According to WC, cubic V$_{2}$C (divanadium carbide) in Fd$\bar{3}$m, cubic has a computed band-gap energy of 0.00 eV. In experiments on VC0.5 (alloy, orthorhombic, Pbcn), the band gap is 0 eV (a metal, no gap).
According to PBEsol, trigonal HfW$_{5}$N$_{6}$ in P$\bar{3}$1m, trigonal has a computed band-gap energy of 0.00 eV.